Computed values

short-circuited TiC(111)/Zn₀.₆₇Mg₀.₃₃O(0001)/TiC(111) capacitor with a wurtzite film and Ti-terminated electrodes, N = 8 cation planes, ordered alloy, minority cation in zigzag chains, rock-salt TiC strained to the film, single domain, planes counted from the interface the polarization is directed away from
functional: r2SCAN+rVV10
remark: not checked against measurements; the electrode is strained by up to 6.1%; an interface reacted
density of states at the Fermi level in cation plane 7: 0.053 per eV per cation
density of states at the Fermi level in cation plane 8: 0.070 per eV per cation

monoclinic HfO₂, Y at the Hf position adjacent to F at the O position, charge 0, on the O site with 3 Hf at 2.04 to 2.14 Å, atom: F with 2 Hf at 2.11 to 2.24 Å, 1 Y at 2.24 Å and 3 O at 2.48 to 2.72 Å, part of the defect
functional: HSE06 ΔSCF on r2SCAN geometries
remark: such values missed their lab check, which had only other elements
core-level F 1s binding-energy shift (relative to F on O's site at charge +1): -0.31 eV

bilayer of GaSe-type GaInS2 (S-Ga-In-S from the bottom) on SnS2 midway between AbC AccA and AbC BaaB stacking, stacking listed bottom to top, anions in uppercase, layers strained to a common in-plane lattice constant
functional: HSE06-D3(BJ) on r2SCAN+rVV10 geometries
remark: not checked against measurements
electrostatic potential step (vacuum above minus below): -441.2 mV

gas-phase reaction Ru(cyclo[CHCHCHCHN])(EtCp) + Si(OH)3(Si(OH)3) → Ru(cyclo[CHCHCHCHN])(Si(OH)3) + Si(OH)3(cyclo[C(CH2CH3)CHCHCHCH]), second reactant: a molecular model of an oxygen vacancy, which is an Si-Si bond; surface modeled: silica
functional: ωB97M-V//ωB97X-D3(BJ)
remark: not checked against measurements; the new group bends back onto the metal, which a surface may not allow
reaction enthalpy at 298 K: 281.0 kJ/mol
Gibbs energy of reaction at 100 °C and 1 bar: 275.2 kJ/mol
Gibbs energy of reaction at 200 °C and 1 bar: 273.5 kJ/mol
Gibbs energy of reaction at 300 °C and 1 bar: 271.8 kJ/mol
Gibbs energy of reaction at 400 °C and 1 bar: 270.1 kJ/mol

c-Si, Fe in an interstitial position adjacent to an In substitutional, most stable configuration of each charge state
functional: HSE06
transition level above valence band (+1/0): 0.17 eV
pressure coefficient of the transition level's height above the valence band (+1/0): -12 meV/GPa
pressure coefficient of the transition level's depth below the conduction band (+1/0): -6 meV/GPa

cubic BaF₂ [Fm3̄m, No. 225], fluorite phase, (001)[110] shear deformation with the remaining strain components free to relax
functional: PBEsol
remark: not checked against measurements; in r2SCAN an instability sets in before the peak
engineering shear strain at the peak stress: 28 %

reaction AlCl3* → AlCl2* + Cl* on Al-terminated γ-TiAl(110) precovered with 7.3 Br per nm², supercell area of 1.37 nm²
functional: rev-vdW-DF2
remark: the layer has a lower arrangement that the search missed; the saddle has no imaginary mode on a rigid slab; the surface itself rearranges; the layer rearranges into a lower form than its reference; may include a further rebuilding of the surface
Al-Cl distance in the transition state (breaking bond): 3.01 Å
net Bader charge on the adsorbate in the transition state: -0.12 e
zero-point correction to the forward barrier: -0.01 eV

Si dangling bond (backed by two N and one O) with the Si replaced by As, near the Si₄O₅N₂/Si(001) interface, distance from interface 1 into the amorphous Si₄O₅N₂: 4.1 Å
functional: TASK
remark: one site in one model; the same calculation in HSE06 missed its lab check
transition level above valence band of Si (0/-1): 0.98 eV

amorphous oxide with a metal composition of In:Ga:Zn = 5:1:3, In atom (bonded to 5 O; 2.78 Å from the defect) at an O vacancy (charge +2; the missing O was bonded to 3 In and 1 Zn; nearest metals Zn at 2.1 Å, In at 2.5 Å, In at 2.6 Å, In at 2.8 Å and Zn at 3.1 Å)
functional: LAK on r2SCAN geometries
remark: such values missed their lab check, which had only other elements; a learned potential made the glass; includes a lasting rearrangement of the glass
quadrupole coupling C_Q of ¹¹⁵In: -132 MHz

the reaction CH3CH(CH3)OH* → CH3CH(CH3)O* + H* on Ir(111) precovered with 2.9 CH2CHCH2 per nm², 1.03 nm² cell
functional: r2SCAN+rVV10//rev-vdW-DF2
remark: the same calculation in rev-vdW-DF2 missed its lab check on clean surfaces' barriers
energy of the transition state less that on the clean surface, both relative to the gas: 0.17 eV

sinoite (N₂OSi₂), F at the O position adjacent to F at the O position, charge -1, spin 1/2, about Cs symmetry, nucleus: N with 3 Si at 1.72 to 1.77 Å, 1.77 Å from the atom with the most spin, mean of 2 alike
functional: r2SCAN on HSE06 geometries
remark: this charge is never the stable one; in a test radical the isotropic part was over 25% off the all-electron value
isotropic ¹⁴N hyperfine coupling a: 18.9 MHz
axial ¹⁴N hyperfine coupling b (A∥ = a + 2b): 1.71 MHz

reaction Al(N(CH3)2)3* → Al(N(CH3)2)2* + N(CH3)2* on Al-terminated θ-CuAl2(001) precovered with 3.3 (Cp) per nm², supercell area of 1.83 nm²
functional: rev-vdW-DF2
remark: this method missed its lab check on clean surfaces' barriers; the surface itself rearranges; the layer rearranges into a higher form than its reference, and a lower one may exist; the search may have missed a lower arrangement of the layer; it binds differently on the clean surface
energy of the transition state less that on the clean surface, both relative to the gas: 2.53 eV

beta-Ga₂O₃ [C2/m, No. 12], interstitial Ga adjacent to N at the O position, most stable configuration of each charge state
functional: DD-r2SCAN
remark: its two charges lie on unlike sites or axes; not checked against measurements
transition level above valence band (+2/0): 4.99 eV
pressure coefficient of the transition level's height above the valence band (+2/0): 15 meV/GPa
pressure coefficient of the transition level's depth below the conduction band (+2/0): 30 meV/GPa

m-O₂Zr, Ga at the Zr position adjacent to Al at the Zr position, in the q = 0 charge state
functional: r2SCAN
remark: such values missed their lab check
initial-state O 1s binding-energy shift from the perfect crystal (one atom 0.6 Å from the defect's centre): 1.73 eV
initial-state O 1s binding-energy shift from the perfect crystal (one atom 1.1 Å from the defect's centre): 2.16 eV
initial-state O 1s binding-energy shift from the perfect crystal (one atom 2.5 Å from the defect's centre, the lower in value of 2 sorts there): -0.20 eV
initial-state O 1s binding-energy shift from the perfect crystal (one atom 2.5 Å from the defect's centre, the higher in value of 2 sorts there): 0.01 eV
initial-state O 1s binding-energy shift from the perfect crystal (one atom 3.0 Å from the defect's centre, the 3rd highest in value of 3 sorts there): -0.47 eV
initial-state O 1s binding-energy shift from the perfect crystal (one atom 3.0 Å from the defect's centre, the 2nd highest in value of 3 sorts there): -0.28 eV

interstitial H near the interface of GeO2 on Ge(110), 0.9 Å into the amorphous GeO2 from interface 2, bonded to 1 O at charge +1, bonded to 1 O at charge -1, Fermi level at the VBM of Ge, against H2 molecules
functional: HSE06
remark: one site in one model; includes a wider rearrangement of the stack; the H stays a proton, with its electrons on the stack's own atoms; not checked against measurements
formation energy (charge -1): 0.97 eV

near-interface V_Si at SiO₂/relaxed Si₀.₇₅Ge₀.₂₅(001), 1.2 Å into the Si0.75Ge0.25 from interface 1, at a site bonded to 1 Ge + 1 O + 2 Si, Fermi level at the VBM of Si0.75Ge0.25, against Si
functional: r2SCAN
remark: one site in one model; includes a wider rearrangement of the stack; its rebonding leaves an atom further out short of a bond; not checked against measurements
formation energy (charge 0): 2.64 eV